Calculated properties

We ran PBEsol0 on MoSbF6 [R-3] (remark: doubtful: it relaxed to a cell whose proportions differ from the given one's by over 8%) and found that its largest atomic spin magnetic moment is 1.982 Bohr magnetons.
When Si4GeSn3 [Pmm2] (+1.6% biaxial strain in the (010) plane) is calculated with hybrid DFT (HSE06), the energy relative to the unstrained structure is 6.333 meV/atom and the average in-plane stress (σxx + σyy)/2 (tensile > 0) is 2.412 GPa.
We ran DFT (LDA) on SrYCuS3 [Cmcm] and found that its lowest optical phonon frequency at Γ (imaginary shown as negative) is 61.13 1/cm.
When Zr2Sn2PtS10 [P-3m1] (at 0.5 GPa) is calculated with HSE06+D3(BJ), the calculated energy gap is 1.00 eV.
We ran DFT (PBEsol) on Au3InSnBi [R3] (+5.4% shear strain between [11-20] and [1-100]) (remark: without LO-TO splitting) and found that its highest Γ-point phonon frequency is 152 1/cm.
When TiVSeTe3 [P3m1] is calculated with hybrid DFT (HSE06), the net magnetic moment μ is 0.18 Bohr magnetons per atom.
We ran GFN1-xTB (tight binding) on AlB3N4 [P-4m2] (+1.2% biaxial strain in the (001) plane) and found that its average volume per atom is 7.3 Å^3/atom.
We ran DFT (r2SCAN) on Na2YBiTe4 [P2/m] (+2% biaxial strain in the (100) plane) and found that its a is 7.671 Å, its unit cell dimension b is 4.544 Å, its lattice parameter c is 8.109 Å, its theoretical density is 5.332 g/cm3, its average nearest-neighbour interatomic distance is 3.163 Å and its min. Na–1NN distance is 3.270 Å.
When Si3Ge2Sn [I-4m2] is calculated with DFT (PBEsol), the Hill shear modulus is 45.69 GPa, the Young's modulus (Voigt–Reuss–Hill average) is 113.6 GPa, the elastic stiffness constant C11 is 139.1 GPa, the elastic stiffness constant C12 is 32.91 GPa, the elastic stiffness constant C13 is 50.26 GPa and the elastic stiffness constant C33 is 119.3 GPa.
We ran rVV10 on CrIrTe [Cmcm] (+1.2% shear strain between [010] and [001]) and found that its lowest optical phonon frequency at Γ (imaginary shown as negative) is 71.04 1/cm.
When Ta2V3Cr [R-3m] is calculated with DFT (LDA) (remark: doubtful: it includes the strain energy of another functional's geometry), the ΔHf is -0.13 eV/atom.
We ran DFT (r2SCAN) on B2 CoGa (at 3 GPa) and found that its density of states N(E) averaged over approximately EF ± 0.2 eV is 0.615 states/eV per atom, its mean Fermi velocity ⟨vF⟩ is 2.679 10⁵ m/s, its Hill shear modulus is 87.72 GPa, its Young's modulus (Voigt–Reuss–Hill average) is 231.7 GPa, its elastic stiffness constant C11 is 278.3 GPa and its elastic stiffness constant C12 is 184.1 GPa.
We ran DFT (LDA) on C54 TiSi2 (-3.6% biaxial strain in the (001) plane) (remark: without LO-TO splitting) and found that its highest Γ-point phonon frequency is 454 1/cm.
We ran MACE-MPA-0 (machine-learned potential) on NbMo4Pt2Cu [P-4m2] and found that its Hill shear modulus is 51.11 GPa, its Young's modulus (Voigt–Reuss–Hill average) is 142.6 GPa, its elastic stiffness constant C11 is 371.9 GPa, its elastic stiffness constant C12 is 191.3 GPa, its elastic stiffness constant C13 is 137.9 GPa and its elastic stiffness constant C33 is 358.9 GPa.
When Cu3Al3SeS5 [P31m] is calculated with DFT (r2SCAN), the lowest optical phonon frequency at Γ (imaginary shown as negative) is 64.15 1/cm.
We ran PBEsol+D3 on BiSeCl [P3m1] (remark: doubtful: it relaxed to a cell whose proportions differ from the given one's by over 8%) and found that its ΔHf is -0.76 eV/atom.
When NaAsCO [R-3] is calculated with DFT (PBEsol) (remark: without LO-TO splitting), the highest Γ-point phonon frequency is 869 1/cm.
When NaBiS2 [R3m] is calculated with PET-OMAD-S (machine-learned potential), the Hill shear modulus is 16.65 GPa, the Young's modulus (Voigt–Reuss–Hill average) is 43.88 GPa, the elastic stiffness constant C11 is 78.33 GPa, the elastic stiffness constant C12 is 25.62 GPa, the elastic stiffness constant C13 is 19.72 GPa and the elastic stiffness constant C33 is 74.15 GPa.
We ran DFT (LDA) on Zr6NiInGa [P-6] (remark: doubtful: it includes the strain energy of another functional's geometry) and found that its enthalpy of mixing ΔH_mix from the P-62m end members Zr6NiIn2 and Zr6NiGa2 is -0.542 meV/atom.
We ran DFT (r2SCAN) on CsTiO6Cl [P312] (remark: without LO-TO splitting) and found that its highest Γ-point phonon frequency is 768 1/cm.
When PbSnSe2 [P4/mmm] (-1.6% biaxial strain in the (001) plane) is calculated with sX-LDA, the energy relative to the unstrained structure is 7.485 meV/atom and the average in-plane stress (σxx + σyy)/2 (tensile > 0) is -2.756 GPa.
When NiAgCu2 [P2/m] is calculated with BLYP, the calculated energy gap is 0.00 eV.
We ran DFT (r2SCAN) on Hg5S4Se [Cm] and found that its average volume per atom is 26.7 Å^3/atom.
We ran DFT (r2SCAN) on SrSnS2 [Pm] (remark: doubtful: it includes the strain energy of another functional's geometry) and found that its ΔHf is -1.45 eV/atom.